Simulation summary

At the r²SCAN level, an atomically thin sheet of monoclinic FeCoTe4 in P2/m (thickness 1 layer) shows a work function of 4.91 eV.
At the PBEsol level, the (001) surface of NiB in Pnma (11.8 Å film) shows a work function of 4.87 eV.
At the r²SCAN level, As substituting for Te (site 5 of 6) in a sheet of Bi2SbGaTe6 (1 in 12) shows a work function of 5.29 eV.
According to HISS, the (11-20) face of rhombohedral Sc4Ag2ZnGa in R-3m (film thickness 11.8 Å) has a work function of 3.86 eV.
At the PBEsol level, the (0 1 0) face of monoclinic Ti2Nb3N5 in C2/m (film thickness 8.6 Å) shows a work function of 2.97 eV.
At the HSE06 level, the (110) surface of MgZr4Cu in P4/mmm (8.8 Å film) shows a work function of 3.48 eV.
According to WC, the (001) surface of Pt8PdAl2 in C2/m (17.8 Å film) has a work function of 4.86 eV.
At the LDA level, a thin (100)-oriented layer of Zr4N5 (slab thickness of about 11 Å) shows a work function of 2.53 eV.
At the r²SCAN level, the (1 0 1) face of tetragonal RuNi2Ga3 in P4/mmm (film thickness 8.4 Å) shows a work function of 4.57 eV.
According to r2SCAN+rVV10, the (1 0 1) face of tetragonal Hf4FePt in P4/mcc (film thickness 4.2 Å) has a work function of 3.83 eV.
At the r2SCAN-L level, an atomically thin sheet of tetragonal Nb2Se in P4/nmm (thickness 1 layer) shows a work function of 3.93 eV.
At the r2SCAN+D3(BJ) level, an atomically thin sheet of monoclinic ordered Hf0.5Zr0.5Se0.5Te1.5 in Cm (2L) shows a work function of 4.92 eV.